{"formula": "Y2GeO5", "sg": "No. 36", "xc": "r2SCAN", "me* [mₑ]": 0.56}
{"formula": "Hf4RuAlC2", "sg": "No. 187", "xc": "PET-OMat-S (machine-learned potential)", "polycrystalline shear modulus in the Voigt-Reuss-Hill approximation [GPa]": 83.34, "isotropic Young's modulus in the Voigt–Reuss–Hill (VRH) scheme [GPa]": 211.4, "c11 [GPa]": 269.1, "c12 [GPa]": 88.58, "c13 [GPa]": 87.99, "c33 [GPa]": 303.9}
{"formula": "PNO", "sg": "No. 9", "xc": "HSE06+BSE", "EB of the lowest-lying direct exciton [eV]": 1.488, "energy of the lowest optically active exciton [eV]": 6.027, "refractive index n at 589 nm with electron-hole interaction": 1.855}
{"formula": "ZnGeP2", "sg": "P-4m2", "case": "+2% biaxial strain in the (001) plane", "xc": "LDA", "strain-induced change in total energy [meV atom⁻¹]": 6.342, "⟨σ∥⟩ (tension positive) [GPa]": 2.575}
{"formula": "Y3Ru2Au", "sg": "No. 123", "case": "[100] axis strained uniaxially by +3%", "xc": "r2SCAN+rVV10", "electronic DOS in a window of about ±0.2 eV centered on the Fermi energy [states/eV per atom]": 0.486, "uniaxial stress σ (positive in tension) [GPa]": 3.686}
{"formula": "LaAuZn", "sg": "No. 187", "xc": "TM", "formation enthalpy [eV per atom]": -0.6}
{"formula": "ordered GeAs0.25P0.75", "sg": "No. 107", "case": "pressurized to 6 GPa", "xc": "PBEsol", "lowest zone-center optical phonon frequency (negative if imaginary) [cm⁻¹]": 71.90}
{"formula": "CsS", "sg": "No. 187", "xc": "r2SCAN", "lowest zone-center optical phonon frequency (negative if imaginary) [cm⁻¹]": 52.44, "average lattice thermal conductivity at 300 K [W/m-K]": 0.495, "κph(300 K) perpendicular to the c axis [W/m-K]": 0.552, "lattice thermal conductivity in the c direction at 300 K [W/m-K]": 0.380, "average κL at 300 K (isotopically pure) [W/m-K]": 0.493}